reaction Ru(Me-amd)2(CO)* → Ru(Me-amd)(CO)* + Me-amd* on Ru(0001), Me-amd: N,N'-dimethylacetamidinate by r²SCAN+rVV10//rev-vdW-DF2 (remark: the same calculation in rev-vdW-DF2 missed its lab check) => activation energy (E_a) relative to the adsorbed reactant state 0.53 eV
reaction MoH2(EtCp)* → MoH2* + (EtCp)* on Mo(110) by r²SCAN+rVV10//rev-vdW-DF2 (remark: the same calculation in rev-vdW-DF2 missed its lab check; a much lower path may exist; DFT didn't follow the whole path) => activation energy (E_a) relative to the adsorbed reactant state 1.61 eV